1. KCuH2O2 in Pm: SevenNet-0 (machine-learned potential) volume 13 Å³/atom
2. TaBiSr2O6 in #148: LAK volume 15 Å³/atom